{"compound": "α-cristobalite SiO2(101) surface with 4.9 single silanol groups per nm²", "system": "band of the antisymmetric C-H stretch of CH3 bonded to O (4 modes per cell) at the reacting site after the step O-Hf(OMe)3* → O-HfH(OMe)2* + H2C=O (earlier: Hf(OMe)4 monomer binds at O-H and loses OMe as MeOH), slab model with a cell area of 1.6 nm²", "method": "DFT-PBEsol", "remark": "another conformer than in r2SCAN+rVV10; the product may have lower forms", "mean length of the stretching bonds [Å]": 1.105}